According to r2SCAN, C14 YbRu2 has a mean Bader basin volume (Yb) of 14.4 Å³ and a mean Bader basin volume (Ru) of 18.7 Å³.
According to r2SCAN+U+rVV10, Ag2Cu(SeO3)2 [No. 12] has a mean Bader basin volume (Ag) of 19.8 Å³, a mean Bader basin volume (Cu) of 12.7 Å³, a mean Bader basin volume (Se) of 16.2 Å³ and a mean Bader basin volume (O) of 12.8 Å³.